When F bound to the N vacancy in Ti2CN (space group I4_1/amd, No. 141) is calculated with DFT (r2SCAN) (remark: not checked against measurements; the lowest interstitial has a host atom off its site, which may take a high barrier to reach; in the undisturbed crystal it would dissolve less, bind to vacancies much more strongly and perhaps move faster), the log₁₀ c_v for 50% F trapping at 100 °C (c_v in vacancies per host atom) is -69.2, the log₁₀ c_v for 50% F trapping at 400 °C (c_v in vacancies per host atom) is -38.3 and the log₁₀ c_v for 50% F trapping at 800 °C (c_v in vacancies per host atom) is -24.0.